Relaxed structures from a DFT study of In on C's site at the intrinsic stacking fault on (111) in C (Fd-3m)

They can include metastable forms and reference structures, such as a clean host or a free molecule. Learned potentials proposed many of the starting structures, and made any amorphous part.

A guest at one site (C263In, net moment 1 μB), relaxed in r2SCAN:
264
Lattice="7.5515 -4.3599 0 0 8.7197 0 0 0 22.6649" pbc="T T T"
C 6.292 -2.179 1.496
C 0.002 0.001 1.493
C 2.517 0 1.499
C 5.033 0.001 1.493
C 7.551 0 1.496
C 1.259 2.18 1.499
C 3.776 2.18 1.499
C 6.294 2.18 1.496
C 2.517 4.357 1.493
C 5.036 4.36 1.496
C 1.259 6.538 1.496
C 3.776 6.538 1.496
C 5.035 -2.907 2.009
C 1.259 -0.727 2.007
C 3.776 -0.727 2.007
C 6.288 -0.724 2.003
C 0 1.453 2.007
C 2.517 1.453 2.013
C 5.035 1.453 2.007
C 1.259 3.633 2.007
C 3.776 3.633 2.007
C 6.299 3.636 2.003
C 0 5.813 2.009
C 2.517 5.807 2.003
C 5.035 -2.907 3.547
C 7.549 -2.904 3.543
C 3.775 -0.731 3.543
C 6.284 -0.721 3.534
C 5.038 1.456 3.542
C 1.255 3.634 3.543
C 3.78 3.634 3.542
C 6.303 3.638 3.534
C 0 5.813 3.547
C 2.517 5.802 3.534
C 1.26 7.989 3.543
C 2.517 1.453 3.553
C 7.534 -1.443 4.037
C 5.053 2.917 4.037
C 2.517 7.245 4.037
C 6.295 -3.631 4.057
C 5.031 -1.453 4.057
C 1.257 0.725 4.061
C 3.778 0.725 4.062
C 6.291 0.729 4.057
C 2.517 2.909 4.062
C 1.258 5.083 4.057
C 3.777 5.083 4.057
C 0.004 7.267 4.057
C 6.294 -3.628 5.6
C 5.029 -1.456 5.6
C 7.52 -1.435 5.553
C 1.248 0.72 5.6
C 3.787 0.72 5.6
C 6.292 0.732 5.6
C 2.517 2.918 5.6
C 5.067 2.925 5.553
C 1.254 5.083 5.6
C 3.781 5.083 5.6
C 2.517 7.229 5.553
C 0.006 7.264 5.6
C 6.28 -2.175 6.111
C 2.517 -0.065 6.075
C 5.037 -0.001 6.119
C 7.541 0.009 6.111
C 1.203 2.212 6.075
C 3.832 2.212 6.075
C 6.307 2.185 6.111
C 2.517 4.362 6.119
C 5.046 4.369 6.111
C 7.55 4.358 6.119
C 1.257 6.525 6.111
C 3.778 6.525 6.111
C 2.517 -0.337 7.537
C 0.967 2.348 7.537
C 4.068 2.348 7.537
C 6.246 -2.172 7.673
C 0.001 0 7.665
C 5.034 0 7.665
C 7.521 0.037 7.673
C 6.341 2.188 7.673
C 2.517 4.358 7.665
C 5.065 4.397 7.673
C 1.242 6.494 7.673
C 3.793 6.494 7.673
C 5.035 -2.907 8.19
C 7.492 -2.885 8.177
C 3.787 -0.79 8.177
C 6.278 -0.718 8.192
In 2.517 1.453 8.193
C 5.095 1.475 8.177
C 6.308 3.641 8.192
C 1.21 3.674 8.177
C 3.825 3.674 8.177
C 0 5.813 8.19
C 2.517 5.796 8.192
C 1.248 7.93 8.177
C 5.035 -2.907 9.743
C 6.284 -0.722 9.744
C 6.302 3.638 9.744
C 0 5.813 9.743
C 2.517 5.803 9.744
C 7.549 -2.898 9.754
C 3.769 -0.734 9.754
C 5.037 1.462 9.754
C 1.25 3.631 9.754
C 3.785 3.631 9.754
C 1.266 7.986 9.754
C 2.517 1.453 10.073
C 6.294 -3.629 10.266
C 5.03 -1.455 10.266
C 7.545 -1.45 10.269
C 1.248 0.72 10.349
C 3.787 0.72 10.349
C 6.292 0.731 10.266
C 2.517 2.919 10.349
C 5.041 2.91 10.269
C 1.256 5.083 10.266
C 3.779 5.083 10.266
C 0.005 7.265 10.266
C 2.517 7.259 10.269
C 2.517 -1.452 11.841
C 5.037 -1.457 11.837
C 6.297 0.726 11.837
C 0.001 2.906 11.841
C 5.034 2.906 11.841
C 7.55 2.903 11.837
C 1.257 5.09 11.837
C 3.778 5.09 11.837
C 6.289 5.086 11.837
C 1.23 0.71 11.889
C 3.805 0.71 11.889
C 2.517 2.94 11.889
C 5.035 -2.907 12.356
C 7.541 -2.908 12.377
C 3.783 -0.736 12.377
C 6.295 -0.728 12.357
C 2.517 1.453 12.396
C 5.045 1.451 12.377
C 1.255 3.643 12.377
C 3.78 3.643 12.377
C 6.291 3.632 12.357
C 0 5.813 12.356
C 2.517 5.815 12.357
C 1.252 7.984 12.377
C 5.035 -2.907 13.921
C 7.546 -2.904 13.931
C 3.777 -0.734 13.931
C 6.292 -0.726 13.922
C 2.517 1.453 13.939
C 5.041 1.456 13.931
C 1.253 3.637 13.931
C 3.781 3.637 13.931
C 6.295 3.634 13.922
C 0 5.813 13.921
C 2.517 5.811 13.922
C 1.258 7.986 13.931
C 5.035 -1.455 14.441
C 7.548 -1.452 14.444
C 1.256 0.725 14.447
C 3.778 0.725 14.447
C 6.295 0.727 14.441
C 2.517 2.909 14.447
C 5.038 2.908 14.444
C 1.258 5.088 14.441
C 3.777 5.088 14.441
C 6.291 5.086 14.441
C 0 7.264 14.441
C 2.517 7.262 14.444
C 5.036 -1.455 15.976
C 7.55 -1.453 15.977
C 1.257 0.725 15.978
C 3.778 0.725 15.978
C 6.295 0.726 15.976
C 2.517 2.908 15.978
C 5.036 2.907 15.977
C 7.551 2.905 15.976
C 1.259 5.088 15.976
C 3.776 5.088 15.976
C 6.292 5.086 15.976
C 2.517 7.264 15.977
C 3.776 -2.18 16.488
C 6.293 -2.181 16.488
C 2.517 -0.001 16.488
C 5.036 -0.001 16.488
C 1.258 2.18 16.488
C 3.777 2.18 16.488
C 6.293 2.179 16.488
C 0 4.36 16.488
C 2.517 4.361 16.488
C 5.034 4.36 16.488
C 7.551 4.359 16.488
C 1.258 6.539 16.488
C 3.776 -2.18 18.023
C 6.293 -2.18 18.023
C 0 -0.001 18.023
C 2.517 -0.001 18.023
C 5.035 -0.001 18.023
C 1.259 2.18 18.023
C 3.776 2.18 18.023
C 6.293 2.179 18.023
C 0.001 4.36 18.023
C 2.517 4.36 18.023
C 5.034 4.36 18.023
C 1.259 6.54 18.023
C 5.035 -2.907 18.534
C 1.259 -0.727 18.534
C 3.776 -0.727 18.534
C 6.294 -0.727 18.534
C 0 1.453 18.534
C 2.517 1.453 18.533
C 5.035 1.453 18.534
C 1.259 3.633 18.534
C 3.776 3.633 18.534
C 6.293 3.633 18.534
C 0 5.813 18.534
C 2.517 5.813 18.534
C 5.035 -2.907 20.069
C 1.259 -0.727 20.069
C 3.776 -0.727 20.069
C 6.293 -0.727 20.069
C 0 1.453 20.069
C 2.517 1.453 20.068
C 5.035 1.453 20.069
C 1.259 3.633 20.069
C 3.776 3.633 20.069
C 6.293 3.633 20.069
C 0 5.813 20.069
C 2.517 5.813 20.069
C 6.293 -3.633 20.58
C 2.517 -1.453 20.58
C 5.035 -1.454 20.58
C 1.259 0.727 20.58
C 3.776 0.727 20.58
C 6.293 0.726 20.58
C 0 2.906 20.58
C 2.517 2.906 20.58
C 5.034 2.906 20.58
C 1.259 5.086 20.58
C 3.776 5.086 20.58
C 0 7.266 20.58
C 6.293 -3.633 22.115
C 2.517 -1.453 22.116
C 5.034 -1.453 22.115
C 1.259 0.727 22.114
C 3.775 0.727 22.114
C 6.293 0.727 22.115
C 0 2.906 22.116
C 2.517 2.906 22.114
C 5.035 2.906 22.116
C 1.259 5.086 22.115
C 3.776 5.086 22.115
C 0.001 7.266 22.115
C 3.776 -2.181 22.626
C 6.293 -2.18 22.626
C 0.002 0 22.624
C 2.517 0 22.627
C 5.033 0 22.624
C 1.259 2.179 22.627
C 3.776 2.179 22.627
C 6.294 2.18 22.626
C 0 4.36 22.626
C 2.517 4.358 22.624
C 5.035 4.36 22.626
C 1.259 6.539 22.626

A guest at one site (C263In, net moment 1 μB), relaxed in r2SCAN:
264
Lattice="7.5515 -4.3599 0 0 8.7197 0 0 0 22.6649" pbc="T T T"
C 2.517 -0.331 1.373
C 0.972 2.345 1.373
C 4.062 2.345 1.373
C 6.246 -2.173 1.507
C 0.001 0 1.499
C 5.034 0 1.499
C 7.521 0.036 1.507
C 6.34 2.187 1.507
C 2.517 4.358 1.499
C 5.065 4.396 1.507
C 1.242 6.495 1.507
C 3.793 6.495 1.507
C 5.035 -2.907 2.024
C 7.492 -2.886 2.011
C 3.787 -0.789 2.011
C 6.279 -0.719 2.026
C 5.094 1.474 2.011
C 6.308 3.641 2.026
C 1.211 3.674 2.011
C 3.824 3.674 2.011
C 0 5.813 2.024
C 2.517 5.796 2.026
C 1.247 7.93 2.011
In 2.517 1.453 2.054
C 5.035 -2.907 3.58
C 7.548 -2.899 3.588
C 3.771 -0.734 3.588
C 6.285 -0.722 3.578
C 5.038 1.461 3.588
C 1.25 3.632 3.588
C 3.785 3.632 3.588
C 6.301 3.637 3.578
C 0 5.813 3.58
C 2.517 5.803 3.578
C 1.264 7.985 3.588
C 2.517 1.453 3.94
C 6.294 -3.631 4.098
C 5.032 -1.454 4.098
C 7.546 -1.45 4.098
C 6.292 0.728 4.098
C 5.041 2.91 4.098
C 1.257 5.084 4.098
C 3.777 5.084 4.098
C 0.003 7.266 4.098
C 2.517 7.259 4.098
C 1.242 0.717 4.183
C 3.793 0.717 4.183
C 2.517 2.925 4.183
C 5.037 -1.455 5.648
C 7.548 -1.452 5.647
C 6.296 0.725 5.648
C 5.038 2.908 5.647
C 7.55 2.905 5.648
C 1.259 5.089 5.648
C 3.776 5.089 5.648
C 6.291 5.085 5.648
C 2.517 7.262 5.647
C 1.225 0.707 5.695
C 3.81 0.707 5.695
C 2.517 2.945 5.695
C 3.778 -2.18 6.159
C 6.292 -2.182 6.159
C 2.517 -0.01 6.178
C 5.05 -0.009 6.187
C 1.251 2.184 6.178
C 3.784 2.184 6.178
C 6.294 2.178 6.159
C 0.001 4.361 6.159
C 2.517 4.377 6.187
C 5.034 4.361 6.159
C 7.536 4.35 6.187
C 1.257 6.539 6.159
C 3.777 -2.18 7.701
C 6.293 -2.181 7.701
C 2.517 -0.005 7.708
C 5.045 -0.006 7.714
C 1.255 2.182 7.708
C 3.78 2.182 7.708
C 6.293 2.179 7.701
C 0.001 4.36 7.701
C 2.517 4.372 7.714
C 5.034 4.36 7.701
C 7.541 4.353 7.714
C 1.258 6.54 7.701
C 5.035 -2.907 8.213
C 7.548 -2.908 8.218
C 3.779 -0.729 8.218
C 6.298 -0.73 8.22
C 2.517 1.453 8.215
C 5.038 1.452 8.218
C 1.258 3.636 8.218
C 3.777 3.636 8.218
C 6.289 3.63 8.22
C 0 5.813 8.213
C 2.517 5.818 8.22
C 1.256 7.99 8.218
C 5.035 -2.907 9.749
C 2.517 1.453 9.749
C 0 5.813 9.749
C 7.55 -2.907 9.751
C 3.777 -0.728 9.751
C 6.296 -0.729 9.752
C 5.036 1.453 9.751
C 1.258 3.634 9.751
C 3.776 3.634 9.751
C 6.29 3.631 9.752
C 2.517 5.816 9.752
C 1.258 7.992 9.751
C 2.517 -1.453 10.268
C 5.036 -1.454 10.266
C 1.258 0.726 10.265
C 3.777 0.726 10.265
C 6.294 0.726 10.266
C 0.001 2.906 10.268
C 2.517 2.907 10.265
C 5.034 2.906 10.268
C 7.551 2.905 10.266
C 1.259 5.087 10.266
C 3.776 5.087 10.266
C 6.292 5.085 10.266
C 6.293 -3.634 11.823
C 2.517 -1.453 11.824
C 5.035 -1.454 11.823
C 1.259 0.726 11.823
C 3.776 0.726 11.823
C 6.294 0.726 11.823
C 0.001 2.906 11.824
C 2.517 2.906 11.823
C 5.034 2.906 11.824
C 1.259 5.087 11.823
C 3.776 5.087 11.823
C 0 7.266 11.823
C 5.035 -2.907 12.343
C 1.259 -0.727 12.343
C 3.776 -0.727 12.343
C 6.293 -0.727 12.343
C 0 1.453 12.343
C 2.517 1.453 12.342
C 5.035 1.453 12.343
C 1.259 3.633 12.343
C 3.776 3.633 12.343
C 6.293 3.633 12.343
C 0 5.813 12.343
C 2.517 5.813 12.343
C 5.035 -2.907 13.9
C 1.259 -0.727 13.9
C 3.776 -0.727 13.9
C 6.293 -0.727 13.9
C 0 1.453 13.9
C 2.517 1.453 13.899
C 5.034 1.453 13.9
C 1.259 3.633 13.9
C 3.776 3.633 13.9
C 6.293 3.633 13.9
C 0 5.813 13.9
C 2.517 5.813 13.9
C 6.293 -3.634 14.416
C 2.517 -1.454 14.416
C 5.035 -1.454 14.416
C 1.259 0.726 14.415
C 3.776 0.726 14.415
C 6.293 0.726 14.416
C 0 2.906 14.416
C 2.517 2.906 14.415
C 5.034 2.906 14.416
C 1.259 5.086 14.416
C 3.776 5.086 14.416
C 0 7.266 14.416
C 6.293 -3.633 15.949
C 2.517 -1.454 15.95
C 5.034 -1.454 15.949
C 1.259 0.727 15.949
C 3.775 0.727 15.949
C 6.293 0.726 15.949
C 0 2.906 15.95
C 2.517 2.905 15.949
C 5.035 2.906 15.95
C 1.259 5.086 15.949
C 3.776 5.086 15.949
C 0.001 7.266 15.949
C 3.776 -2.181 16.461
C 6.293 -2.18 16.461
C 0.001 0 16.459
C 2.517 0 16.462
C 5.033 0 16.459
C 1.259 2.179 16.462
C 3.776 2.179 16.462
C 6.294 2.18 16.461
C 0 4.36 16.461
C 2.517 4.358 16.459
C 5.035 4.36 16.461
C 1.259 6.539 16.461
C 6.292 -2.18 17.996
C 0.002 0.001 17.992
C 2.517 0 17.998
C 5.033 0.001 17.992
C 7.551 0 17.996
C 1.259 2.179 17.998
C 3.776 2.179 17.998
C 6.294 2.18 17.996
C 2.517 4.357 17.992
C 5.036 4.36 17.996
C 1.259 6.538 17.996
C 3.776 6.538 17.996
C 5.035 -2.907 18.508
C 1.259 -0.727 18.507
C 3.776 -0.727 18.507
C 6.288 -0.724 18.503
C 0 1.453 18.507
C 2.517 1.453 18.512
C 5.035 1.453 18.507
C 1.259 3.633 18.507
C 3.776 3.633 18.507
C 6.298 3.636 18.503
C 0 5.813 18.508
C 2.517 5.807 18.503
C 5.035 -2.907 20.046
C 7.549 -2.904 20.042
C 3.775 -0.731 20.042
C 6.284 -0.722 20.034
C 5.038 1.455 20.042
C 1.255 3.634 20.042
C 3.78 3.634 20.042
C 6.302 3.638 20.034
C 0 5.813 20.046
C 2.517 5.802 20.034
C 1.26 7.989 20.042
C 2.517 1.453 20.053
C 7.534 -1.443 20.537
C 5.052 2.916 20.537
C 2.517 7.245 20.537
C 6.295 -3.631 20.557
C 5.031 -1.453 20.557
C 1.257 0.725 20.561
C 3.778 0.725 20.561
C 6.291 0.729 20.557
C 2.517 2.908 20.561
C 1.258 5.083 20.557
C 3.777 5.083 20.557
C 0.004 7.266 20.557
C 6.294 -3.628 22.099
C 5.029 -1.456 22.099
C 7.52 -1.436 22.054
C 1.249 0.72 22.1
C 3.786 0.72 22.1
C 6.292 0.732 22.099
C 2.517 2.918 22.1
C 5.066 2.924 22.054
C 1.254 5.083 22.099
C 3.781 5.082 22.099
C 2.517 7.23 22.054
C 0.006 7.264 22.099
C 6.28 -2.175 22.611
C 2.517 -0.063 22.576
C 5.037 -0.002 22.618
C 7.541 0.009 22.611
C 1.205 2.211 22.576
C 3.83 2.211 22.576
C 6.307 2.184 22.611
C 2.517 4.362 22.618
C 5.046 4.369 22.611
C 7.55 4.358 22.618
C 1.256 6.525 22.611
C 3.778 6.525 22.611

A guest at one site (C263In, net moment 1 μB), relaxed in r2SCAN:
264
Lattice="7.5515 -4.3599 0 0 8.7197 0 0 0 22.6649" pbc="T T T"
C 3.77 -2.175 1.523
C 6.284 -2.177 1.531
C 2.522 0.007 1.538
C 5.035 0.003 1.525
C 1.268 2.18 1.538
C 3.786 2.186 1.523
C 6.303 2.174 1.529
C 0.001 4.352 1.523
C 2.52 4.359 1.525
C 5.035 4.371 1.529
C 1.257 6.53 1.531
C 0.02 0.011 1.885
C 5.031 -2.901 2.043
C 3.778 -0.724 2.043
C 6.293 -0.727 2.043
C 2.526 1.458 2.044
C 5.04 1.456 2.042
C 1.262 3.633 2.043
C 3.781 3.637 2.042
C 0.004 5.807 2.043
C 2.517 5.813 2.043
C 1.281 -0.736 2.131
C 0.003 1.477 2.131
C 6.284 3.628 2.118
C 5.034 -2.903 3.591
C 1.297 -0.746 3.642
C 3.781 -0.726 3.593
C 6.295 -0.722 3.593
C 0.003 1.496 3.642
C 2.524 1.457 3.593
C 5.036 1.454 3.592
C 1.262 3.637 3.593
C 3.778 3.634 3.592
C 6.267 3.618 3.635
C 0.003 5.811 3.591
C 2.523 5.812 3.593
C 6.289 -3.626 4.122
C 2.536 -1.462 4.133
C 5.038 -1.45 4.104
C 1.27 0.733 4.124
C 3.78 0.727 4.103
C 6.294 0.729 4.103
C 0.003 2.927 4.133
C 2.52 2.91 4.103
C 5.024 2.9 4.128
C 1.263 5.088 4.104
C 3.778 5.086 4.103
C 0.004 7.259 4.122
C 5.038 -1.452 5.646
C 3.779 0.727 5.646
C 6.295 0.729 5.646
C 2.519 2.908 5.646
C 1.262 5.088 5.646
C 3.779 5.087 5.646
C 6.292 -3.63 5.652
C 2.531 -1.458 5.659
C 1.266 0.73 5.653
C 0.003 2.921 5.659
C 5.028 2.903 5.657
C 0.003 7.263 5.652
C 3.783 -2.181 6.165
C 6.295 -2.175 6.163
C 0.003 0.001 6.159
C 2.523 0 6.163
C 5.037 0.001 6.157
C 1.262 2.185 6.163
C 3.775 2.179 6.164
C 6.293 2.179 6.162
C 0.002 4.367 6.165
C 2.52 4.361 6.157
C 5.034 4.36 6.162
C 1.264 6.539 6.163
C 3.781 -2.181 7.699
C 6.294 -2.178 7.697
C 0.002 0.001 7.695
C 2.521 0.001 7.697
C 5.036 0.001 7.695
C 1.261 2.182 7.697
C 3.775 2.179 7.698
C 6.294 2.18 7.697
C 0.002 4.365 7.699
C 2.519 4.361 7.695
C 5.035 4.36 7.697
C 1.262 6.54 7.697
C 5.037 -2.906 8.21
C 1.261 -0.726 8.207
C 3.779 -0.726 8.208
C 6.295 -0.725 8.208
C 0.002 1.455 8.207
C 2.518 1.454 8.21
C 5.035 1.454 8.208
C 1.26 3.635 8.208
C 3.777 3.633 8.208
C 6.294 3.634 8.207
C 0.002 5.815 8.21
C 2.52 5.813 8.208
C 5.036 -2.906 9.743
C 1.26 -0.726 9.741
C 3.778 -0.726 9.742
C 6.294 -0.726 9.742
C 0.001 1.454 9.741
C 2.518 1.454 9.742
C 5.035 1.453 9.742
C 1.26 3.634 9.742
C 3.777 3.633 9.742
C 6.294 3.634 9.741
C 0.001 5.814 9.743
C 2.519 5.813 9.742
C 6.294 -3.633 10.257
C 2.518 -1.453 10.257
C 5.036 -1.453 10.258
C 1.26 0.727 10.257
C 3.777 0.727 10.258
C 6.294 0.727 10.258
C 0.001 2.907 10.257
C 2.518 2.907 10.258
C 5.035 2.907 10.257
C 1.26 5.087 10.258
C 3.777 5.087 10.258
C 0.001 7.267 10.257
C 6.293 -3.633 11.815
C 2.517 -1.453 11.814
C 5.035 -1.453 11.815
C 1.259 0.726 11.814
C 3.776 0.727 11.815
C 6.293 0.727 11.815
C 0 2.906 11.814
C 2.517 2.906 11.815
C 5.035 2.907 11.814
C 1.259 5.087 11.815
C 3.776 5.086 11.815
C 0 7.267 11.815
C 5.035 -2.907 12.334
C 1.258 -0.727 12.334
C 3.776 -0.727 12.334
C 6.293 -0.727 12.334
C 0 1.453 12.334
C 2.517 1.453 12.334
C 5.034 1.453 12.334
C 1.259 3.633 12.334
C 3.776 3.633 12.334
C 6.293 3.633 12.334
C 0 5.813 12.334
C 2.517 5.813 12.334
C 3.775 -0.727 13.891
C 6.292 -0.728 13.891
C -0.001 1.452 13.891
C 2.516 1.453 13.892
C 5.034 1.453 13.891
C 1.258 3.632 13.891
C 3.775 3.633 13.891
C 6.293 3.633 13.891
C -0.001 5.813 13.892
C 2.516 5.813 13.891
C 5.034 5.813 13.892
C 1.257 7.993 13.891
C 5.033 -1.454 14.407
C 1.257 0.726 14.408
C 3.775 0.726 14.407
C 6.292 0.726 14.407
C -0.001 2.904 14.405
C 2.517 2.906 14.407
C 5.034 2.906 14.406
C 7.551 2.906 14.408
C 1.258 5.085 14.407
C 3.775 5.086 14.407
C 6.292 5.085 14.408
C 2.515 7.267 14.405
C 5.032 -1.454 15.94
C 7.55 -1.457 15.937
C 1.257 0.725 15.943
C 3.775 0.726 15.941
C 6.292 0.724 15.94
C 2.517 2.906 15.941
C 5.034 2.906 15.938
C 7.55 2.906 15.943
C 1.257 5.084 15.94
C 3.773 5.086 15.94
C 6.292 5.085 15.943
C 2.514 7.267 15.937
C 7.55 -0.008 16.447
C 3.778 2.181 16.449
C 3.768 6.542 16.447
C 6.291 -2.181 16.452
C 2.515 -0.001 16.452
C 5.033 -0.001 16.454
C 1.257 2.179 16.452
C 6.291 2.179 16.452
C 2.516 4.359 16.454
C 5.032 4.359 16.452
C 7.55 4.359 16.458
C 1.257 6.538 16.452
C 6.286 -2.18 17.987
C 2.517 0 17.988
C 5.032 -0.001 17.991
C 7.55 -0.012 17.977
C 1.259 2.179 17.988
C 3.782 2.183 17.982
C 6.292 2.175 17.988
C 2.515 4.358 17.991
C 5.03 4.361 17.988
C 7.549 4.358 17.998
C 1.256 6.534 17.987
C 3.764 6.544 17.977
C 7.549 -2.905 18.506
C 3.771 -0.725 18.501
C 6.29 -0.731 18.501
C 7.55 1.429 18.48
C 2.528 1.46 18.486
C 5.036 1.452 18.503
C 1.258 3.628 18.501
C 3.776 3.634 18.503
C 6.289 3.631 18.507
C 2.512 5.812 18.501
C 5.012 5.824 18.48
C 1.259 7.99 18.506
C 7.543 -2.895 20.044
C 3.773 -0.722 20.044
C 6.285 -0.73 20.044
C 2.546 1.47 20.007
C 5.039 1.451 20.045
C 1.261 3.628 20.044
C 3.776 3.638 20.045
C 6.284 3.628 20.047
C -0.001 5.775 19.996
C 2.511 5.808 20.044
C 5.001 5.831 19.996
C 1.265 7.98 20.044
C 6.231 -3.595 20.518
C 1.294 0.747 20.527
C 0.002 7.194 20.518
C 7.549 -1.451 20.563
C 5.02 -1.443 20.555
C 3.786 0.731 20.557
C 6.289 0.712 20.555
C 2.526 2.913 20.557
C 5.033 2.906 20.563
C 1.261 5.068 20.555
C 3.761 5.09 20.555
C 2.518 7.263 20.563
C 6.022 -3.451 21.983
C 1.558 0.899 21.985
C 0.023 6.941 21.983
C 7.543 -1.452 22.109
C 5 -1.407 22.119
C 3.819 0.74 22.116
C 6.275 0.686 22.117
C 2.551 2.937 22.116
C 5.041 2.91 22.108
C 1.281 5.033 22.119
C 3.731 5.091 22.117
C 2.515 7.258 22.109
C 3.761 -2.172 22.635
C 6.231 -2.126 22.615
C 2.564 0.011 22.628
C 5.027 0.004 22.634
C 6.289 2.117 22.617
C 1.292 2.215 22.628
C 3.791 2.189 22.635
C 0 4.343 22.635
C 2.517 4.352 22.634
C 4.978 4.387 22.617
C 1.275 6.459 22.615
In 7.53 4.347 22.662
